Formula & Symmetry & System & Method & Remark & Electron work function [eV] & measured \\
\hline
W$_{2}$MoSi$_{6}$ & #21 & (001) surface, 13.3-Å-thick slab & r2SCAN+rVV10 & - & 4.27 & - \\
MnCo & #187 & (11$\bar{2}$0) surface, 6.1-Å-thick slab & r2SCAN & doubtful & 4.44 & - \\
3R-NbS$_{2}$ & - & 2D sheet, 2L & PBE+D3(BJ) & - & 6.09 & - \\
Fe2NiSi & F-43m & (110) surface, 7.9 Å film & PBE & - & 4.61 & - \\
WMoGe$_{2}$Si$_{2}$ & #12 & (110) surface, 12.2-Å-thick slab & rev-vdW-DF2 & - & 5.11 & - \\
TiIrO$_{4}$ & #65 & (010) surface, 9.7-Å-thick slab & PBEsol & - & 5.81 & - \\
In & - & (001) film, about 12 Å thick, with Fe for the outermost In & PBE & - & 3.72 & - \\
O1-CoO2 & P-3m1 & sheet, 1 layer & LDA & - & 7.96 & - \\
InGaSbBi & R3m & (11-20) surface, 6.8 Å film & PBEsol & - & 4.45 & - \\
WC-type MoN & #187 & (11$\bar{2}$0) surface, 5.7-Å-thick slab & r2SCAN & - & 4.43 & MoN (phase not stated): work function 5.33 eV (capacitor top electrode material) \\
Co & #225 & (110) surface, 8.6-Å-thick slab & PBEsol & - & 4.55 & Co (fcc, Fm-3m): work function 5 eV \\
Hf$_{3}$CN$_{2}$ & #139 & (001) surface, 6.9-Å-thick slab & PBE & - & 2.28 & - \\
Ge2S3Se & - & P substituting for Se in a sheet, 1 in 6 & PBEsol & doubtful & 5.66 & - \\
HfTi$_{2}$ & #187 & (11$\bar{2}$0) surface, 11.6-Å-thick slab & PW91 & - & 3.78 & - \\
L12 Fe$_{3}$Ge & - & (111) surface, 6.3-Å-thick slab & r2SCAN & - & 4.66 & - \\
α-MoB$_{2}$ & #191 & (11$\bar{2}$0) surface, 4.5-Å-thick slab & LDA & - & 5.48 & - \\
NiFe & #187 & (11$\bar{2}$0) surface, 4.9-Å-thick slab & PBE & - & 3.89 & - \\
CuBiOTe & P4/nmm & (100) surface, 6.0 Å film & r2SCAN & - & 3.69 & - \\
MoWN$_{2}$ & #187 & (11$\bar{2}$0) surface, 8.5-Å-thick slab & r2SCAN & - & 4.43 & - \\
LaRhGe$_{3}$ & #107 & (100) surface, 8.9-Å-thick slab & LDA & - & 4.34 & - \\
Rh & - & (111)-oriented film, thickness ≈ 11 Å, Ir substituted for the outermost Rh & LDA & - & 5.87 & - \\
RuNiGe$_{2}$ & #4 & (100) surface, 4.8-Å-thick slab & PBE & - & 4.46 & - \\
Sn & - & (001)-oriented film, thickness: approx. 9 Å & WC & - & 4.04 & - \\
YSc$_{4}$N$_{5}$ & #12 & (100) surface, 4.7-Å-thick slab & PBE & - & 3.81 & - \\